DFT results

r2SCAN with semicore states gives an O atom (bonded to 2 Ga and 1 Zn at 1.85 to 1.94 Å) in amorphous InGaZnO4 (cooled at 3 K/ps) (defect-free, quenched sample 1) (remark: such values missed their lab check; a learned potential made the glass) a C_Q(¹⁷O) of 5.44 MHz.